Sr2Au2AsP [P-6m2, no. 187] by HSE06 → bandgap calculated with spin–orbit coupling (SOC) 0.00 eV
La2Ir2Te [P63/mmc] by r2SCAN+rVV10 → bandgap calculated with spin–orbit coupling (SOC) 0.00 eV
Ta2WMo [P4/mmm, no. 123] by r2SCAN → bandgap calculated with spin–orbit coupling (SOC) 0.00 eV
Ba2PdSb2 [C2/m, no. 12] by HSE06 → bandgap calculated with spin–orbit coupling (SOC) 0.00 eV
SrCuSn3 [Cmcm, no. 63] by r2SCAN → bandgap calculated with spin–orbit coupling (SOC) 0.00 eV
Sc6Ge2Te3S [C2/m, no. 12] by HSE06 → bandgap calculated with spin–orbit coupling (SOC) 0.00 eV
Ru3IrO8 [Immm, no. 71] by r2SCAN → bandgap calculated with spin–orbit coupling (SOC) 0.00 eV
K3Pu2HfSe6 [C2/m] by r2SCAN+rVV10 → bandgap calculated with spin–orbit coupling (SOC) 0.00 eV
BaMgGaSn2 [I-4m2, no. 119] by r2SCAN → bandgap calculated with spin–orbit coupling (SOC) 0.00 eV
V3Te4 [P6_3/m, no. 176] by r2SCAN+rVV10 → bandgap calculated with spin–orbit coupling (SOC) 0.00 eV
YThPd2 [Amm2] by r2SCAN → bandgap calculated with spin–orbit coupling (SOC) 0.00 eV
ThTl [Pbcm, no. 57] by r2SCAN → bandgap calculated with spin–orbit coupling (SOC) 0.00 eV
RhPt2Cu5 [I4/mmm, no. 139] by r2SCAN → bandgap calculated with spin–orbit coupling (SOC) 0.00 eV
Ag4TeSe [C2/c, no. 15] by HSE06 → bandgap calculated with spin–orbit coupling (SOC) 0.07 eV
AuRhTe2 [R-3m, no. 166] by HSE06 → bandgap calculated with spin–orbit coupling (SOC) 0.00 eV
K2TlCu2Cl6 [C2/m, no. 12] by r2SCAN+U+rVV10 → bandgap calculated with spin–orbit coupling (SOC) 0.00 eV
InNb4O5F [P4/mmm, no. 123] by HSE06 → bandgap calculated with spin–orbit coupling (SOC) 0.00 eV
HfZrTiNi4As4 [Pm, no. 6] by HSE06 → bandgap calculated with spin–orbit coupling (SOC) 0.00 eV
Ag2IrO4 [C2/m, no. 12] by r2SCAN → bandgap calculated with spin–orbit coupling (SOC) 0.00 eV
Cs4InAsCl12 [P4/mmm, no. 123] by HSE06 → bandgap calculated with spin–orbit coupling (SOC) 1.58 eV
Ti3Ru4Sn [Pmmm] by r2SCAN → bandgap calculated with spin–orbit coupling (SOC) 0.00 eV
Ca2UHfN4 [P2/m, no. 10] by r2SCAN → bandgap calculated with spin–orbit coupling (SOC) 0.00 eV
Ba2Rh3Bi5 [Ibam] by r2SCAN+rVV10 → bandgap calculated with spin–orbit coupling (SOC) 0.00 eV
Ba3Pt2InO9 [P63/mmc] by r2SCAN → bandgap calculated with spin–orbit coupling (SOC) 0.00 eV